Simulation summary

compound & symmetry & system & theory & remark & result \\
\hline
rhombohedral MgNiO3 & #148 & conduction electrons & r2SCAN+U + spin-orbit coupling & The electrons are so heavy that they may hop rather than move in bands, which the calculation assumes & highest power factor normalised by the relaxation time at 300 K 25 ×10¹⁰ W/(m K² s); highest power factor normalised by the relaxation time at 600 K 26 ×10¹⁰ W/(m K² s); highest power factor normalised by the relaxation time at 900 K 25 ×10¹⁰ W/(m K² s) \\
triclinic Na2Cu3Ge4O12 & #2 & T = 300 K & r²SCAN & - & a-axis phonon thermal conductivity κ_ph 3.8 W/m-K; b-axis lattice thermal conductivity 2.3 W/m-K; c-axis phonon thermal conductivity k_ph 3.1 W/m-K \\